Simulation summary

1. hexagonal germania, silicon–aluminum complex (Si_Ge–Al_Ge), charge 0, spin 1/2, about C1 symmetry, nucleus: Ge with 4 O at 1.73 to 1.75 Å, 3.72 Å from the atom with the most spin: HSE06 (remark: HSE06, which gave the structure, may spread the hole too far; the isotropic part lacks core polarization) germanium-73 hyperfine tensor eigenvalue closest to zero 0.60 MHz, intermediate-magnitude principal value of the ⁷³Ge hyperfine tensor 0.74 MHz, germanium-73 hyperfine interaction along the principal axis of strongest coupling 0.76 MHz